Calculated properties

We ran r²SCAN on S on Ru's site in Ru in P63/mmc (96-site supercell) and found that its intermediate eigenvalue of the elastic dipole tensor is 1.9 eV and its largest eigenvalue of the elastic dipole tensor is 5.2 eV.